Simulation summary

We ran r2SCAN meta-GGA on the O-site F dopant in a-InGaZnO4 (charge +1, as a fluoride ion, with F bonded to Zn at 2.11 Å, In at 2.18 Å, Ga at 2.25 Å) (remark: a learned potential made the glass) and found that its highest harmonic vibrational frequency of the defect atoms (host fixed) is 355 cm-1 and its Bader effective charge of that F is -0.81 e.
We ran transition-state theory on r2SCAN+rVV10 on the reaction O-H* + Hf(MeCp)2Me(OMe) → O-Hf(MeCp)2Me* + MeOH (Hf(MeCp)2Me(OMe) = methoxo(methyl)bis(methylcyclopentadienyl)hafnium) at a full inhibitor layer of butylphosphonic acid (bound by BuPO3H2 + OH* → PC4H10O3* + H2O; 3.4 per nm²) on amorphous SiO2 film surface with an areal OH density of 4.1/nm² (1.45 nm² cell, gas at 10 Pa) (remark: not checked against measurements; a higher saddle may lie on the way; a spectator ligand has slipped on or left its metal; an unconfirmed saddle; one patch of a glass that a learned potential made; the separated products may be too high; the slab has a lower form; with estimated vibrations) and found that its log₁₀ of the net reaction rate per surface site (s⁻¹) at 150 °C, side reactions ignored is -34.4, its log₁₀ of the net reaction rate per surface site (s⁻¹) at 250 °C, side reactions ignored is -28.7 and its log₁₀ of the net reaction rate per surface site (s⁻¹) at 350 °C, side reactions ignored is -24.9.